Simulation summary

CeRuIn5 (P4/mmm) | r2SCAN | first-neighbor distance r(Ru–In): 2.76 angstrom | shortest In–In distance: 2.93 angstrom | first-neighbor distance r(Ce–In): 3.30 angstrom
UCe2Ba3P6 (C2/m, No. 12) | r2SCAN+rVV10 | barium 5p occupation number per atom: 6.0 | normalized first moment of the occupied Ba 5p projected density of states about EF: -13.13 eV | cerium 5d occupation number per atom: 2.1 | cerium 4f occupation number per atom: 1.0 | normalized first moment of the occupied Ce 4f projected density of states about EF: -0.56 eV | uranium 6d occupation number per atom: 2.8
Mg4Sb2O9 (P-1, No. 2) | r2SCAN | energy spacing of the two uppermost valence bands: 0.02 eV
PuLiOTe (P4/nmm, No. 129) | r2SCAN | me* in the ab plane: 2.7 m_e | c-axis electron effective mass: 31 m_e
Co2CuCaF8 (Cmmm, No. 65) | r2SCAN+U | effective mass of electrons: 33.00 m_e
Ag2PtRhBa8 (P2/m, No. 10) | r2SCAN | Ba 5d PDOS at EF (states/eV/Ba atom): 0.47 | Rh 4d PDOS at EF (states/eV/Rh atom): 0.10 | Pt 5d PDOS at EF (states/eV/Pt atom): 0.042 | Ag 4d PDOS at EF (states/eV/Ag atom): 0.011
Pd2Rh2Ti3 (C2/m, No. 12) | r2SCAN | imaginary part of the interband dielectric function at 3 eV: 26 | imaginary part of the interband dielectric function at 5 eV: 10
Pt2Ca3Ge2 (Pbcm, No. 57) | r2SCAN | first-neighbor distance r(Pt–Ge): 2.54 angstrom | first-neighbor distance r(Ca–Pt): 3.00 angstrom | first-neighbor distance r(Ca–Ge): 3.02 angstrom
V2OF5 (P1, No. 1) | r2SCAN+U | effective density of states for holes at T = 300 K: 1.5e+21 cm⁻³ | VB1–VB2 splitting in the spin channel of the VBM: 0.02 eV | ΔE to VB top of opposite spin: 0.01 eV
La8BiSb5 (I-4) | r2SCAN+rVV10 | magnetic moment per atom: 0.12 μB/atom
CuNi3 (P63/mmc, No. 194) | r2SCAN | Ni 3d PDOS at EF (states/eV/Ni atom): 0.82 | Cu 3d PDOS at EF (states/eV/Cu atom): 0.20
La2CdPdO6 (P21/c) | r2SCAN + SOC | SOC-corrected r2SCAN band gap: 1.70 eV